rev-vdW-DF2 predicts that IrB [Cmcm] has an electronic density of states near the Fermi level (within about 0.2 eV) of 0.121 states/eV per atom.
HSEsol gives HfTe2 (hafnium ditelluride) [P6_3mc, No. 186] an electronic density of states near the Fermi level (within about 0.2 eV) of 0.129 states/eV per atom.
GGA-PBEsol predicts that Pb2ZnWO6 (lead zinc tungstate) [I4/m, No. 87] has a ΔE_f of -1.66 eV per atom.
r²SCAN predicts that La4Zn3 [R-3, No. 148] has an electronic density of states near the Fermi level (within about 0.4 eV) of 1.064 states/eV per atom, a shear modulus (VRH average) of 14.16 GPa, a VRH Young's modulus of 38.31 GPa, a C11 of 66.79 GPa, a C12 of 32.65 GPa and a C13 of 30.01 GPa.